{"compound": "ScRuZn2", "space_group": "Fm-3m", "method": "r2SCAN", "cell volume per atom [Å3/atom]": 15.1}
{"compound": "BaCd2O3 (barium cadmium oxide)", "space_group": "Imm2", "system": "(031) slab", "method": "r2SCAN", "surface energy per unit area [J/m²]": 0.78}
{"compound": "TiNb3O6 (titanium niobium oxide)", "space_group": "R-3", "system": "(10-11) slab", "method": "r2SCAN+U+rVV10", "IP [eV]": 4.63}
{"compound": "Nb3P (niobium phosphide)", "space_group": "P42/n", "method": "r2SCAN", "K_0 [GPa]": 204}
{"compound": "Mn5Co3 intermetallic", "space_group": "Cmmm", "method": "r2SCAN", "net magnetic moment μ [μB per atom]": 1.75}
{"compound": "BaCuCl3 (barium copper chloride)", "space_group": "Cmcm", "system": "temperature: 900, bands: hse06, carriers: electrons, doping: 19", "method": "r2SCAN's bands fitted to HSE06's (with spin-orbit coupling)", "HSE06 band gap of the underlying bands, including spin–orbit coupling [eV]": 3.95}
{"compound": "Zn3BeS4 (zinc beryllium sulfide)", "space_group": "I-42m", "method": "B3LYP", "cell volume per atom [Å3/atom]": 19.1}
{"compound": "Li4SnSe4", "space_group": "Pnma", "method": "TASK", "theoretical offset of the lowest direct gap above the band gap from the TASK meta-GGA [eV]": 0.11}
{"compound": "cubic cadmium(II) telluride", "system": "temperature: 300, mass of: Te, mass: 209.0", "method": "Boltzmann equation in r2SCAN, with Te's mass set to 209", "off-diagonal share of the phonon thermal conductivity at 300 K from r2SCAN Boltzmann transport with one atomic species assigned a different mass [%]": 1.00, "r2SCAN BTE 4ph share of heat-carrying phonon scattering at T = 300 K with mass substitution on one element [%]": 37.0, "phonon mean free path at 50% cumulative lattice thermal conductivity at 300 K (BTE, r2SCAN, one element's mass changed) [nm]": 241.0, "r2SCAN phonon thermal conductivity in the a direction at 300 K from Boltzmann transport theory with one element's mass artificially altered [W/(m·K)]": 6.57, "κ_L along b at 300 K (r2SCAN, phonon BTE, modified mass for one element) [W/(m·K)]": 6.57, "phonon thermal conductivity in the c direction at 300 K from the BTE with r2SCAN force constants and one element assigned a different mass [W/(m·K)]": 6.57}
{"compound": "CaRh3Ge7 (calcium rhodium germanide)", "space_group": "R-3c", "system": "(11-23) slab", "method": "r2SCAN+rVV10", "surface energy per unit area [J/m²]": 1.29}
{"compound": "MnCrF5 (manganese chromium fluoride)", "space_group": "C2/c", "method": "HSE06", "largest local moment [μB]": 4.18, "magnetization [T]": 0.00, "energy of the lowest non-ferromagnetic order relative to the ferromagnetic state [meV per magnetic atom]": -2}
{"compound": "ThCoSn intermetallic", "space_group": "P-62m", "method": "r2SCAN+rVV10", "hyperbolic bandwidth [eV]": 0.00, "chroma in the L*a*b* color space": 2, "perceptual lightness L*": 78.4, "a* (redness/greenness)": 2, "CIELAB b*": -2, "lowest of the three principal plasma energies [eV]": 1.59}
{"compound": "InAsO3", "space_group": "Pnma", "method": "r2SCAN", "modulus of rigidity [GPa]": 61, "Young's modulus [GPa]": 157}
{"compound": "calcium tellurate (CaTeO4)", "space_group": "Pbcn", "method": "HSE06", "net magnetic moment μ [μB per atom]": 0.00}
{"compound": "K3BaNb4O12 (potassium barium niobium oxide)", "space_group": "Im-3m", "method": "r2SCAN+rVV10", "cell volume per atom [Å3/atom]": 12.9}
{"compound": "W2Si (tungsten silicide)", "space_group": "I4/mcm", "method": "r2SCAN, from the Fermi surface", "mean intraband plasma frequency [eV]": 5.51}
{"compound": "GeP4S7", "space_group": "P-3m1", "method": "r2SCAN with the gap of HSE06, with independent particles", "extinction coefficient κ of the film at a wavelength of 193 nm": 2.21, "film RI at 193 nm": 1.21}
{"compound": "Ba3ZnTa2O9", "space_group": "P-3m1", "system": "(10-10) surface", "method": "r2SCAN+rVV10", "surface energy per unit area [J/m²]": 1.35}
{"compound": "HfTa3C4 (hafnium tantalum carbide)", "space_group": "Pm-3m", "method": "r2SCAN", "density [g cm⁻³]": 14.01, "energy relative to competing phases [meV atom⁻¹]": 12, "energy of cohesion [eV per atom]": 8.37, "density of states at the Fermi level [per eV per atom]": 0.27}
{"compound": "Sc2NiAs", "space_group": "P21/m", "system": "(10-1) surface, no spin", "method": "PBEsol", "surface energy per unit area [J/m²]": 1.17}
{"compound": "(112) kesterite copper magnesium tin selenide surface", "method": "r2SCAN", "remark": "may be polar", "surface energy per unit area [J/m²]": 0.48}
{"compound": "alpha-Cu3V2O8", "space_group": "P-1", "method": "Boltzmann equation in r2SCAN+U", "remark": "without scattering by spins", "ratio of maximum to minimum directional lattice thermal conductivity at 300 K from the Boltzmann transport equation with r2SCAN+U": 2.84, "lowest directional κ_L at 300 K (r2SCAN+U, phonon BTE) [W/(m·K)]": 1.45, "average lattice thermal conductivity at 300 K from the Boltzmann transport equation with r2SCAN+U [W/(m·K)]": 2.82}
{"compound": "CdBeSe2 (cadmium beryllium selenide)", "space_group": "Pna21", "method": "r2SCAN+rVV10", "cell volume per atom [Å3/atom]": 21.9}
{"compound": "MgNi2Sn2 intermetallic", "space_group": "Pmmn", "method": "r2SCAN", "density [g cm⁻³]": 7.32, "energy relative to competing phases [meV atom⁻¹]": 6, "energy of cohesion [eV per atom]": 3.75, "density of states at the Fermi level [per eV per atom]": 0.38}